1. BaMg2Sn2O7 (I4/mmm): DFT-r2SCAN calculated least direct gap with spin-orbit coupling 2.96 eV
2. AsCa4Sn (P4/mmm): DFT-r2SCAN electrons per atom (filled shells, Sn 5s) 1.7, band centre from the Fermi level (filled shells, Sn 5s) -7.46 eV, electrons per atom (filled shells, Sn 5p) 4.6, band centre from the Fermi level (filled shells, Sn 5p) -1.84 eV, electrons per atom (filled shells, As 4s) 1.8, band centre from the Fermi level (filled shells, As 4s) -11.17 eV
3. Cs3BaCd2Cl9 (P-3m1): r²SCAN+rVV10 electrons per atom (filled shells, Cl 3p) 5.8, band centre from the valence band top (filled shells, Cl 3p) -1.01 eV
4. Ca2CrN3 (C2/c): DFT-r2SCAN elastic constant (C11) 160 GPa, elastic constant (C12) 45.2 GPa, elastic constant (C13) 70.3 GPa, elastic constant (C22) 208 GPa, elastic constant (C23) 52.1 GPa, elastic constant (C33) 212 GPa